Simulation summary

Formula & Space group & Method & Result \\
\hline
BaPd3Sn & Imma & DFT-r2SCAN & mean Bader basin volume (Ba) 27.7 Å³; mean Bader basin volume (Pd) 23.1 Å³; mean Bader basin volume (Sn) 23.2 Å³ \\
TcCsF$_{8}$ & #129 & DFT-r2SCAN & mean Bader basin volume (Cs) 34.5 Å³; mean Bader basin volume (Tc) 7.4 Å³; mean Bader basin volume (F) 14.3 Å³ \\
Al$_{2}$RhMg$_{3}$Y$_{3}$ & #189 & DFT-r2SCAN & mean Bader basin volume (Y) 18.4 Å³; mean Bader basin volume (Mg) 8.1 Å³; mean Bader basin volume (Rh) 44.8 Å³; mean Bader basin volume (Al) 40.6 Å³ \\
Ni$_{2}$Fe$_{3}$TiP$_{6}$O$_{24}$ & #146 & r²SCAN+U & mean Bader basin volume (Ni) 10.2 Å³; mean Bader basin volume (Fe) 7.3 Å³; mean Bader basin volume (Ti) 6.8 Å³; mean Bader basin volume (P) 2.8 Å³; mean Bader basin volume (O) 14.9 Å³ \\